With r2SCAN, we obtain for V4CuAgGa2 (space group Pm) a S-wave velocity of the polycrystalline material of 2.763 km/s and an elastic Debye temperature θD of 383.1 K.